DD-PBE0 predicts that substitutional N at the O site in amorphous InGaZnO<sub>4</sub> (Fermi level at the CB minimum, reservoirs ½N<sub>2</sub> and ½O<sub>2</sub>) (remark: a learned potential made the glass; not checked against measurements, and a related check on crystals missed; a single hole may be bound too weakly) has a formation energy standard deviation among defect sites, charge 0 of 0.22 eV.